{"compound": "RhAsTe(100)", "space_group": "Pca21, #29", "system": "9.2 Å thick", "method": "HSEsol", "ionization potential [eV]": 5.17}
{"compound": "NaYTl2Cl6(11-20)", "space_group": "R-3, #148", "system": "11.3 Å thick", "method": "TM", "ionization potential [eV]": 6.85}